CaPd2Au10 (space group P-1), neutral point defect Pd_{i}, cell size N_atoms = 26 by HSE06 hybrid DFT -> density of states within about 0.4 eV of the Fermi level 0.264 states/eV per atom
Mg4Cu5Zn (space group P4/mmm), (110) surface, 6.5 Å film by HSEsol (remark: doubtful) -> density of states within about 0.2 eV of the Fermi level 0.268 states/eV per atom
Hf2VZn (space group P4/mmm) by DFT (PBEsol) -> density of states within about 0.4 eV of the Fermi level 1.336 states/eV per atom
Ti3WAl2C2 (space group P3m1), neutral point defect V_{C} (next to 6 Ti), cell size N_atoms = 32 by HSE06 hybrid DFT -> density of states within about 0.4 eV of the Fermi level 0.345 states/eV per atom
Sc2Pd4ZnIn (space group R-3m) by HSE12s -> density of states within about 0.4 eV of the Fermi level 0.417 states/eV per atom
Pt3Sn4 (space group C2/m), (001) surface, 5.4 Å thick layer by mBEEF (remark: doubtful) -> density of states within about 0.2 eV of the Fermi level 0.645 states/eV per atom
Pd2In (space group Pnma), (001) surface, 16.5 Å film by r2SCAN meta-GGA -> density of states within about 0.2 eV of the Fermi level 0.371 states/eV per atom
ordered Rb0.5Li0.5Cl (space group Cmcm), (100) surface, 6.1 Å thick layer by HSEsol -> computed smallest direct gap 5.630 eV